DFT results

When Ca2Ga3Si (Pmm2, orthorhombic) is calculated with DFT-r2SCAN, the shear elastic modulus is 46.5 GPa, the Young's modulus is 110 GPa, the Poisson ratio is 0.19, the density ρ is 3.96 g/cm3, the K is 54.6 GPa and the Ranganathan–Ostoja-Starzewski anisotropy index is 0.77.

When MnAuBr6 (C2/m, monoclinic) is calculated with r²SCAN+U+rVV10, the mean atomic spin moment of manganese including its induced spin density is 4 μ_B.

When BaCrP2O7 (P-1) is calculated with r²SCAN+U shifted to the HSE06 gap, the index of refraction at 589 nm along a principal axis tilted 13° from b is 1.67, the refractive index at 589 nm at 23° to the c axis is 1.68 and the refractive index for 589 nm light polarised at an angle of 20° to the a-axis is 1.69.

When TlScSe4 (P4/nbm, tetragonal) is calculated with r²SCAN+rVV10, the ΔH_f is -0.93 eV atom⁻¹.

We ran DFT-r2SCAN on Ir4GeSi3 (Pm) and found that its reflectivity at 450 nm is 43 %, its reflectivity at 550 nm is 37 %, its reflectivity at 633 nm is 33 % and its reflectivity at 650 nm is 33 %.

When ZrTaNi6 (P-6m2, hexagonal) is calculated with DFT-r2SCAN, the N(E_F) including spin-orbit coupling is 0.42 per eV per atom and the E_coh with spin-orbit coupling is 5.44 eV atom⁻¹.

We ran DFT-r2SCAN on ZrMn2Ni9 (P4/mmm, tetragonal) and found that its ε_2^inter(3 eV) is 21 and its ε_2^inter(5 eV) is 7.4.

We ran DFT-r2SCAN on YbCdP2O7 (P-1) and found that its Drude plasma frequency is 1.11 eV, its Fermi-surface rms average of v_F is 1.19 ×10⁵ m/s, its ρ_0λ product is 130 ×10⁻¹⁶ Ω m², its minimum plasma frequency is 1.00 eV, its plasma frequency along the direction where it is highest is 1.17 eV and its ρ_0λ along the best axis is 118 ×10⁻¹⁶ Ω m².